Calculated properties

compound & symmetry & system & method & result \\
\hline
ordered In₀.₁₂₅Al₀.₈₇₅As & #160 & Zn dopant on an Al site (Zn_Al) (site 2 of 7), substituted fraction x = 1/21 & r²SCAN & a 4.042 Å; c lattice constant 79.61 Å; mean dopant–neighbour distance over the 4 closest atoms 2.461 Å; per-atom volume change ΔV/V_0 -0.215 % \\
Pd3Cu & P63/mmc & (0001) surface, 4.4 Å film & r²SCAN & average nearest-neighbor distance 2.644 Å; extent of the slab's atomic coordinates along the surface normal 2.239 Å; min. internuclear distance 2.644 Å \\
clinoenstatite-type MgGeO₃ & - & B dopant on a Ge site (B_Ge), substituted fraction x = 1/8 & GGA-PBEsol & total spin moment m_s of the cell 1 μ_B; maximum local spin moment 0.437 μ_B \\
Ga₃Al₂BAs₆ & #8 & - & PET-OMAD-S (machine-learned potential) & bulk modulus B 72 GPa \\